Simulation summary

| formula | system | theory | remark | ⁶⁹Ga principal hyperfine coupling constant (smallest in magnitude) [MHz] | gallium-69 hyperfine parameter along the principal axis of second-strongest coupling [MHz] | principal value of A(⁶⁹Ga) with the greatest magnitude [MHz] |
|---|---|---|---|---|---|---|
| GaN | nitrogen self-interstitial (N_{i}), charge +1, spin 1, about Cs symmetry, nucleus: Ga with 4 N at 1.90 to 1.96 Å, 1.96 Å from the atom with the most spin, mean of 3 alike | HSE06 hybrid DFT | the isotropic part lacks core polarization | 35.5 | 35.9 | 67.9 |